Simulation summary

amorphous Si69P16B15 oxide
functional: r²SCAN+rVV10
remark: a learned potential made the glass
mass density: 2.191 g/cm3
Young's modulus: 56.1 GPa
average cation coordination number: 3.87
mean bond distance: 1.579 angstrom
per-atom formation energy: -2.78 eV/atom

amorphous Hf54Ta25La21 oxide
functional: r²SCAN with HSE06's shift
remark: a learned potential made the glass
theoretical optical band gap (Tauc): 5.11 eV
refractive index at a wavelength of 633 nm: 2.094

Ge21As5Se74 glass
functional: r²SCAN+rVV10
remark: a learned potential made the glass
mass density: 4.212 g/cm3
Young's modulus: 13.4 GPa
average coordination number Z: 2.47
mean bond distance: 2.382 angstrom
per-atom formation energy: -0.123 eV/atom

11.7Nb2O5-88.3TeO2 glass (mol%)
functional: r²SCAN with HSE06's shift
remark: a learned potential made the glass
theoretical optical band gap (Tauc): 3.54 eV
refractive index at a wavelength of 633 nm: 2.214

Ge17As14Se69 glass
functional: r²SCAN
remark: a learned potential made the glass
dielectric constant κ (static): 8.43

Ge46Se54 glass
functional: r²SCAN+rVV10
remark: a learned potential made the glass
mass density: 4.666 g/cm3
Young's modulus: 26.6 GPa
average coordination number Z: 2.89
mean bond distance: 2.462 angstrom
per-atom formation energy: -0.146 eV/atom

85.1SiO2-14.9Na2O glass (mol%)
functional: r²SCAN+rVV10
remark: a learned potential made the glass
mass density: 2.328 g/cm3
Young's modulus: 56.0 GPa
average cation coordination number: 4.30
mean bond distance: 1.879 angstrom
per-atom formation energy: -2.86 eV/atom

amorphous Ti67Nb18Si15 oxide
functional: r²SCAN
remark: a learned potential made the glass
dielectric constant κ (static): 22.5

82SiO2-12.4Al2O3-5.6ZnO glass (mol%)
functional: r²SCAN with HSE06's shift
remark: a learned potential made the glass
theoretical optical band gap (Tauc): 6.21 eV
refractive index at a wavelength of 633 nm: 1.499

amorphous Hf73Y19Ti8 oxide
functional: r²SCAN with HSE06's shift
remark: a learned potential made the glass
theoretical optical band gap (Tauc): 4.35 eV
refractive index at a wavelength of 633 nm: 2.100

87Ta2O5-13Nb2O5 glass (mol%)
functional: r²SCAN+rVV10
remark: a learned potential made the glass
mass density: 7.050 g/cm3
Young's modulus: 89.7 GPa
average cation coordination number: 5.65
mean bond distance: 1.958 angstrom
per-atom formation energy: -3.00 eV/atom

65.8SnO2-19.5Ga2O3-14.8In2O3 glass (mol%)
functional: r²SCAN with HSE06's shift
remark: a learned potential made the glass
refractive index at a wavelength of 633 nm: 2.054